Computed values

r2SCAN+rVV10 predicts that Ca2SBr2 (Pnma) has a net magnetization of 0.00 μ_B/atom. DFT-r2SCAN gives trigonal In2RuO6 (P-31m, trigonal) a net magnetization of 0.22 μ_B/atom.